Computed values

BiSc2Se(11-20) surface (R3m, No. 160), d_slab = 3.9 Å
functional: r2SCAN meta-GGA
mean distance to the nearest neighbour: 2.668 Å
distance between the film's outermost nuclei: 3.278 Å
shortest distance between two atoms: 2.593 Å

ordered Ba0.5Sr0.5LaAl2O6 (I4/mmm, No. 139)
functional: TM
density of states within about 0.4 eV of the Fermi level: 0.602 states/eV per atom

BeSiP2 (I-42d)
functional: GAM
bulk modulus: 94 GPa

Pd2Te3(10-10) surface (P-3m1, No. 164), d_slab = 14.2 Å
functional: HSE06 hybrid DFT
density of states within about 0.2 eV of the Fermi level: 0.228 states/eV per atom

SrP2(0 0 1) surface (P21/c, No. 14), d_slab = 11.9 Å
functional: GGA-PBEsol
remark: doubtful: the cells may differ in a second way, such as a distortion that only some of them made, so their differences needn't come from the stated change
surface energy: 0.75 J/m2

kotulskite (PdTe) (P63/mmc), (10-10) surface, 14.4 Å film
functional: HSE06 hybrid DFT
density of states within about 0.2 eV of the Fermi level: 0.357 states/eV per atom

HfK2H4F2 (Amm2, No. 38)
functional: TASK
hole mass (harmonic mean over directions): 1.762 m_e

Mg2PtAl (P63/mmc)
functional: EAM (force field)
volume: 20.1 Å³/atom

InCuAgSc(1 1 0) surface (F-43m, No. 216), d_slab = 11.5 Å
functional: GGA-PBEsol
surface energy: 1.35 J/m2

YPt3P (I4mm), (100) surface, 4.0 Å film
functional: r2SCAN meta-GGA
work function: 3.96 eV

W2Mo4C5Si (P3m1), V substituting for W (6-fold site), 25% V
functional: GGA-PBEsol
density of states within about 0.4 eV of the Fermi level: 0.395 states/eV per atom

AgBa2O3 (Immm, No. 71)
functional: HSE03
density of states within about 0.4 eV of the Fermi level: 0.098 states/eV per atom

GaCdCuS3 (Cm, No. 8)
functional: GGA-PBEsol
remark: without LO-TO splitting
highest zone-center phonon frequency: 366 cm-1

Sn2BaO3 (C2, No. 5)
functional: HSE06 hybrid DFT
calculated widest gap near the Fermi level: 2.427 eV
calculated gap between filled and empty levels: 2.427 eV

Ni3Cs2S4 (P63/mmc, No. 194), Ni-site Li (LiNi), 1/12 substitution
functional: BLYP
remark: doubtful: it includes the strain energy of another functional's geometry
substitution energy: -1.13 eV

Cd2Ge2PAs3 (C2)
functional: rSCAN
mean electron effective mass: 0.03 m_e